## a-In–Ga–Zn–O with cation ratio In:Ga:Zn = 3:2:1, O atom (bonded to 2 In, 1 Ga and 1 Zn; 2.94 Å from the defect) at interstitial H (charge -1; as a hydroxyl; nearest metals Zn at 2.2 Å, Zn at 2.4 Å, Zn at 2.5 Å, In at 3.0 Å and In at 3.1 Å)
LAK on r²SCAN geometries results
remark: such values missed their lab check; a learned potential made the glass; the structure isn't a minimum in HSE06; it may ionize in a larger cell; metals trap two of the electrons, and in HSE06 such forms are almost never as stable as charge +1
quadrupole coupling C_Q of ¹⁷O: -2.99 MHz

## clean TiN(100), surface Ti atom (bonded to H and 5 N, and to Si of the adsorbate; 0.1 Å below the adsorbate-free surface's top heavy atom) beside the adsorbed product of the step SiH4 → SiH3* + H*, at a coverage of 0.86/nm²
r²SCAN ΔSCF on r²SCAN+rVV10 geometries results
remark: its lab check passed, but had no case like this; the program warned about the relaxation's electronic state; the product may have lower forms
core-level Ti 2p3/2 binding-energy shift (relative to the substrate's own line): 0.15 eV
initial-state part of the Ti 2p3/2 shift (relative to the substrate's own line): 0.24 eV
final-state (screening) part of the Ti 2p3/2 shift (relative to the substrate's own line): -0.09 eV

## α-cristobalite SiO2(101) surface with 4.9 single silanol groups per nm², band of the Mo-N stretch of N bonded to two C and Mo (3 modes per cell) at the reacting site after the step O-H* + Mo(NMe2)4 → O-Mo(NMe2)3* + HNMe2, supercell cross-section 1.6 nm²
rev-vdW-DF2 results
remark: such values missed their lab check in r2SCAN+rVV10; the product may have lower forms; less sure, as it couples to atoms that were held
harmonic wavenumber (intensity-weighted mean): 532 cm-1

## the gas-phase abstraction Si(CH3)4 + O → Si(CH2)(CH3)3 + OH
r²SCAN-D4//ωB97X-D3(BJ) results
remark: the same calculation in ωB97M-V missed its lab check on activation energies
activation enthalpy at 298 K (from separated reactants, triplet path): -23.6 kJ/mol

## AlN(10-10) with NH2 and H coadsorbed one per site on all first-layer Al and N atoms respectively, band of the N-H stretch of weakly hydrogen-bonded NH bonded to Al and Hf (one mode per cell) at the reacting site after the step N-H* + Hf(NEtMe)4 → N-Hf(NEtMe)3* + HNEtMe, supercell cross-section 0.9 nm²
rev-vdW-DF2 results
remark: not checked against measurements; the product may have lower forms
infrared intensity (per cell, field normal to the surface): 0.7 km/mol

## bilayer of GaSe-type In2SSe (S-In-In-Se from the bottom) in AbbA BccB stacking, stacking sequence read from the bottom up, capital letters denote anions
rev-vdW-DF2 results
remark: not checked against measurements
theoretical band gap: 1.06 eV

## fluorinated β-Ga2O3(010), with 11.6 F per nm², ligand transfer F* + SiHCl(CH3)2 → Cl* + SiHF(CH3)2, which hands Cl to a top Ga atom (originally bonded to 3 F and 2 O), 1.37 nm² cell
RPBE//r²SCAN+rVV10 results
remark: not checked against measurements; the surface is metastable, as it has a lower form
energy of the most strongly bound state found (relative to the separated reactants): -0.55 eV

## amorphous In-Ga-Zn oxide (In:Ga:Zn = 1:3:6), Zn atom (bonded to 4 O; 2.42 Å from the defect) at interstitial H (charge +1; as a hydroxyl; nearest metals Zn at 2.4 Å, Zn at 2.4 Å, Zn at 2.5 Å, In at 2.8 Å and Ga at 2.8 Å)
HSE06 on r²SCAN geometries results
remark: such values missed their lab check; a learned potential made the glass; includes a lasting rearrangement of the glass
quadrupole coupling C_Q of ⁶⁷Zn: 11.6 MHz

## gas-phase proton-transfer reaction Ga(CH3)2(OH) + H2O → Ga(CH3)(OH)2 + CH4
ωB97X-D3(BJ) results
reaction entropy at 298 K and 1 bar: -17.6 J/(mol K)
zero-point contribution to the reaction enthalpy: 4.2 kJ/mol

## zinc selenide (ZnSe), Au-on-Zn substitution (AuZn), energetically preferred configuration in each charge state
HSE06 results
remark: not checked against measurements
change in formation energy at a hydrostatic volume change of -1.5% (charge -1, Fermi level at the valence band top): 34 meV
change in formation energy at a hydrostatic volume change of +1.5% (charge -1, Fermi level at the valence band top): -33 meV
change in formation energy at -2% biaxial strain in the (001) plane in the most favourable orientation (charge -1, Fermi level at the valence band top): -28 meV
change in formation energy at +2% biaxial strain in the (001) plane in the most favourable orientation (charge -1, Fermi level at the valence band top): -139 meV
change in formation energy at -1% strain under uniaxial stress along [110] in the most favourable orientation (charge -1, Fermi level at the valence band top): -36 meV
change in formation energy at +1% strain under uniaxial stress along [110] in the most favourable orientation (charge -1, Fermi level at the valence band top): -36 meV

## hydroxylated α-Al2O3(0001) slab bearing 5.1 terminal and 5.1 bridged OH per square nanometer of surface, band of the bend of OH bonded to three Al (mixed with the antisymmetric Al-O stretch of OH bonded to three Al; the lower in wavenumber of 2 such; 7 modes per cell), supercell cross-section 1.4 nm²
r²SCAN+rVV10 results
remark: not checked against measurements
infrared intensity (per cell, field normal to the surface): 20 km/mol

## cubic scandium oxide (Ia-3), Zr-on-Sc substitution (ZrSc), Sc site in a shell of 6 O, mean radius 2.12 Å, charge states +1 and 0 with net moments of 0 μB and 1 μB respectively
HISS results
remark: one charge is never the lowest (negative U); such values missed their lab check
vertical photoionization energy (electron release from charge 0): 2.15 eV
vertical emission energy if radiative (hole capture at charge 0): 4.51 eV

## Si vacancy with added 2 H near the interface of SiO2 on the polar faces of 4H-SiC, in the 4H-SiC, 0.7 Å away from interface 1 with SiO2, Si face (0001)
HSE06 results
remark: one site in one model; the defect moves or rebonds away from this site; includes a wider rearrangement of the stack; not checked against measurements
binding energy (positive if bound) relative to 2 free H atoms (Fermi level at mid-gap of 4H-SiC): 6.80 eV

## amorphous Ga-Zn oxide (Ga:Zn = 1:2), Zn atom (neighbours O at 1.89, 1.95, 1.95 and 2.02 Å; nearest metal Zn at 2.75 Å), defect-free, quenched sample 7
HSE06 ΔSCF on r²SCAN geometries results
remark: not checked against measurements; a learned potential made the glass
core-level Zn 2p binding-energy shift (relative to its element's mean in the defect-free film): 0.18 eV

## clean GaAs(110) surface, etch step (*AsH)(*F)GaF2 → the surface without it + GaF3(g) (GaF3 leaving; once the site has reacted with 3 HF), supercell cross-section 1.35 nm²
r²SCAN+rVV10 results
remark: it's only for a move to another site; the saddle may be that of another motion
zero-point correction to the activation barrier: -0.03 eV

## a-InGaO (In:Ga = 1:2), In atom (bonded to 5 O and 1 H; to 6 O without the defect; 2.00 Å from the defect) at an O vacancy with one H 2.7 Å away (charge -1; as H on metal; the missing O was bonded to 1 In and 2 Ga; the metals nearest to the vacant site are Ga at 0.8 Å, In at 2.3 Å, Ga at 2.8 Å, Ga at 3.2 Å and Ga at 3.5 Å)
r2SCAN results
remark: such values missed their lab check, which had only other elements; a learned potential made the glass; metals trap two of the electrons, and in HSE06 such forms are almost never as stable as charge +1; the sign means little, as η is near 1
quadrupole coupling C_Q of ¹¹⁵In: -116 MHz
field-gradient asymmetry η: 0.97

## lithium fluoride (LiF) (Fm-3m), under uniaxial tension along [100], all other stress components relaxed
RPBE results
true tensile stress (at 1% tensile strain): 0.57 GPa
true tensile stress (at 2.5% tensile strain): 1.31 GPa
true tensile stress (at 5% tensile strain): 2.20 GPa
true tensile stress (at 7.5% tensile strain): 2.80 GPa

## a-In–Ga–Zn–O with cation ratio In:Ga:Zn = 1:2:1, Ga atom (neighbours O at 1.81, 1.87, 1.87 and 1.93 Å; nearest metal Zn at 2.99 Å), no defects, quench #7
r2SCAN results
remark: not checked against measurements; a learned potential made the glass
initial-state Ga 1s binding-energy shift (relative to its element's mean in the defect-free film): 0.22 eV

## clean Mo(110), N atom (in C3H11AlN; bonded to 3 C and Al) of reacted AlH3(NMe3) (split into C3H11AlN (on Mo) and H (on Mo)), at a coverage of 0.89/nm²
r²SCAN ΔSCF on r²SCAN+rVV10 geometries results
remark: its lab check passed, but had no case like this; other products may be lower; the hole is probably overscreened in this small cell
core-level N 1s binding energy (from the Fermi level, calibrated to one measured line): 402.12 eV

## a-InZnO (In:Zn = 2:1), O atom (neighbours In at 2.14 Å (which has 5 O), In at 2.17 Å (6 O), In at 2.19 Å (5 O), In at 2.25 Å (5 O); 2.91 Å from the defect) at an O vacancy (charge +2; the missing O was bonded to 2 In and 2 Zn; nearest metals Zn at 2.0 Å, In at 2.2 Å, Zn at 2.3 Å, In at 2.4 Å and In at 3.6 Å)
r²SCAN with half a core hole results
remark: such values missed their lab check; a learned potential made the glass; includes a lasting rearrangement of the glass
shift of the onset of the O K-edge absorption (relative to the same atom without the defect): 0.02 eV
shift of the centroid of the O K-edge absorption (relative to the same atom without the defect): -0.15 eV

## gas-phase oxygen transfer Rh(hfac)(CO)2 + N2O → RhO(hfac)(CO)2 + N2, hfac: hexafluoroacetylacetonate
PBE0-D3(BJ)//ωB97X-D3(BJ) results
remark: the same calculation in ωB97M-V missed its lab check on transition metals' reaction enthalpies; a species has a lower, rearranged form
reaction enthalpy at 298 K: 118.5 kJ/mol

## Si-Si bond cleavage in SiH2(SiH3)-SiH3 (a cluster model of silicon) by HF in aqueous solution, 2 added explicit waters, c(etchant) = 1 mol/L, along the associative path
DLPNO-CCSD(T)/CBS//B3LYP-D4 plus ωB97M-V/SMD solvation results
remark: this method missed its lab check
Gibbs energy of the reactant complex relative to the separated reactants (25 °C): 30.4 kJ/mol
Gibbs energy of the first transition state relative to the separated reactants (Si-F forms and 2 H transfers, 25 °C): 134.2 kJ/mol
Gibbs energy of the intermediate relative to the separated reactants (adduct, 25 °C): 129.1 kJ/mol
Gibbs energy of the second transition state relative to the separated reactants (Si-Si breaks and H transfer, 25 °C): 139.4 kJ/mol
Gibbs energy of the product complex relative to the separated reactants (25 °C): -45.7 kJ/mol

## TiSi2 (Fddd), Bi migration by the vacancy mechanism, on Si's site, paired with a vacancy of Si, axes a < b < c
r2SCAN results
Bader charge of Bi (at the transition state): -0.43 e
magnetic moment of Bi (at the transition state): 0 μB
relaxation volume (at the transition state): 17.5 Å³
shortest Bi-Ti distance (at the transition state): 2.65 Å
shortest Bi-Si distance (at the transition state): 2.72 Å

## loss of one H atom from adsorbed CH3CH to the Ir(100) surface, leaving CH2CH* and H*
r²SCAN+rVV10//rev-vdW-DF2 results
remark: not checked against measurements
reaction energy (each species adsorbed separately): -0.66 eV